According to r²SCAN, FeAg2GeSe4 (Pmn21, no. 31) has an effective mass of electrons along the crystallographic c axis of 0.42 mₑ, an effective electron mass in the a direction of 0.52 mₑ and a b-axis electron effective mass of 0.56 mₑ. At the r2SCAN+U level, sodium chromium chloride (Na3CrCl6) (P-31c, no. 163) shows an effective mass of electrons in the (001) plane of 14 mₑ and an effective mass of electrons along the crystallographic c axis of 4.8 mₑ. At the r2SCAN+rVV10 level, NpRb2I2Cl4 (C2/m, no. 12) shows a b-axis electron effective mass of 45 mₑ. At the r2SCAN+rVV10 level, TaVSe3 (C2/m) shows an effective electron mass at 15° to the a direction of 0.64 mₑ, a b-axis electron effective mass of 1.4 mₑ and a me* (15° from c*) of 2.9 mₑ. At the r2SCAN+rVV10 level, cesium lithium magnesium sulfide (CsLiMgS2) (C2/m, no. 12) shows a b-axis electron effective mass of 0.33 mₑ, an electron effective mass along a direction 13° from [10−1] of 0.38 mₑ and an electron effective mass along a direction 4° from [101] of 0.68 mₑ. At the r²SCAN level, PbCaSiO5 (C2/c, no. 15) shows an electron effective mass at 14° from the c axis of 0.50 mₑ, a b-axis electron effective mass of 0.57 mₑ and an effective mass of conduction electrons along a direction inclined 14° to the reciprocal lattice vector a* of 0.63 mₑ. According to r²SCAN, monoclinic NbAlO4 has a b-axis electron effective mass of 1.1 mₑ, an effective electron mass at 10° to the a direction of 1.6 mₑ and a me* (10° from c*) of 18 mₑ. At the r2SCAN+U+rVV10 level, potassium tungsten chloride (KWCl6) (C2/c, no. 15) shows an effective electron mass in the a direction of 1.8 mₑ and a b-axis electron effective mass of 2.1 mₑ. At the r2SCAN+rVV10 level, sodium mercury neptunium chloride (NaHgNpCl6) (P312, no. 149) shows an effective mass of electrons in the (001) plane of 1.7 mₑ and an effective mass of electrons along the crystallographic c axis of 0.82 mₑ. According to r2SCAN+rVV10, C16H9N3O2 (Cc, no. 9) has an effective mass of electrons along the crystallographic c axis of 2.8 mₑ and a b-axis electron effective mass of 3.4 mₑ. At the r2SCAN+rVV10 level, C5H2Cl3N (P21/c, no. 14) shows a me* (4° from c*) of 1.4 mₑ, an effective electron mass at 4° to the a direction of 5.4 mₑ and a b-axis electron effective mass of 23 mₑ. At the r²SCAN level, CuKCl2F (I4/mcm, no. 140) shows an effective mass of electrons in the (001) plane of 5.9 mₑ and an effective mass of electrons along the crystallographic c axis of 1.2 mₑ.